Simulation summary

- O vacancy with added F near the interface of SiO2 on the polar faces of GaN, 0.7 Å deep in a-SiO2 on Ga-face GaN (0001), interface 1: HSE (remark: one site in one model) net spin magnetic moment in charge state 0 1 μ_B, shortest bond length of the F atom, to Si, charge state 0 1.678 Å, intrinsic atomic orbital (IAO) partial charge of F in charge state 0 -0.47 e, maximum on-site spin moment from Hirshfeld partitioning, on Ga, charge state 0 0.53 μ_B
- an O vacancy with added 2 H near the interface of amorphous Al2O3 on β-Ga2O3(-201), 1.1 Å into the amorphous Al2O3 from interface 1: HSE (remark: one site in one model) net spin magnetic moment in charge state +2 0.00 μ_B
- oxygen vacancy near the a-Al2O3/a-InGaZnO4 interface, distance to interface 2 = 6.6 Å, in a-InGaZnO4, nearest neighbors 2 × Ga, 1 × In, 1 × Zn: HSE (remark: one site in one model) net spin magnetic moment in charge state 0 0.00 μ_B, d_min(Zn-In) across the vacancy, q = 0 2.75 Å
- N_O + H near the interface of amorphous HfO2 on amorphous InGaZn4O7, d_int = 6.7 Å (in a-InGaZn4O7, from interface #1): HSE (remark: one site in one model; the passivant doesn't stay bonded at the defect) net spin magnetic moment in charge state +1 1 μ_B, maximum on-site spin moment from Hirshfeld partitioning, on N, charge state +1 0.74 μ_B
- substitutional point defect Se_N in an unsupported h-BN monolayer: HSE (remark: such sites, shapes and spins missed their lab check) total spin magnetisation (q = -1) 0.0 μ_B, d_min(Se–B) in charge state -1 1.99 Å, Bader (QTAIM) charge of the Se atom, q = -1 -0.78 e
- silicon adatom on a free-standing trigonal-prismatic (2H) MoTe2 monolayer: HSE (remark: the same atoms are lower as another defect; the spin is unsure; may be a broken-symmetry spin state; such sites, shapes and spins missed their lab check) total spin magnetisation (q = -2) 0.0 μ_B
- Hf_Ga + H near the interface of amorphous HfO2 on amorphous InGaZnO4, d_int = 2.9 Å (in a-InGaZnO4, from interface #1): HSE (remark: one site in one model) net spin magnetic moment in charge state +2 0.00 μ_B
- Ag_i near the a-HfO2/a-In3GaZn2O8 interface, 0.5 Å into the amorphous In3GaZn2O8 from interface 2, bonded to 4 O at charge +3, bonded to 3 O + 1 Zn at charge +1: HSE (remark: one site in one model) net spin magnetic moment in charge state +3 0.00 μ_B, shortest bond length of the Ag atom, to O, charge state +3 1.945 Å, intrinsic atomic orbital (IAO) partial charge of Ag in charge state +3 1.30 e
- an O vacancy with added 2 H near the interface of amorphous Al2O3 on amorphous InGa3Zn2O8, 1.1 Å into the amorphous InGa3Zn2O8 from interface 1: HSE (remark: one site in one model; the passivant doesn't stay bonded at the defect) net spin magnetic moment in charge state +4 0.00 μ_B
- O vacancy with added S near the amorphous SiO2/amorphous InGaZnO4 interface (model 2), d_int = 0.5 Å (in a-InGaZnO4, from interface #1): HSE (remark: one site in one model) net spin magnetic moment in charge state +1 1 μ_B, shortest bond length of the S atom, to Si, charge state +1 2.219 Å, intrinsic atomic orbital (IAO) partial charge of S in charge state +1 -0.27 e, maximum on-site spin moment from Hirshfeld partitioning, on S, charge state +1 0.72 μ_B
- free-standing graphene with a divacancy, in a periodic sheet of 70 atoms: r²SCAN+rVV10 net spin magnetic moment μ_s 0.00 μ_B, radius of the widest straight channel through the sheet (to the nuclei) 1.77 Å, out-of-plane buckling 0.00 Å, largest displacement of an atom as the defect relaxes 0.34 Å
- N vacancy close to the Si3N4/Al0.25Ga0.75N interface for the two polar orientations of Al0.25Ga0.75N, 0.8 Å inside Al0.25Ga0.75N from its N-polar (000-1) interface with Si3N4 (interface 2), bonded to 3 Ga and 1 Si: HSE (remark: one site in one model) net spin magnetic moment in charge state -3 0.00 μ_B, d_min(Si-Ga) across the vacancy, q = -3 2.30 Å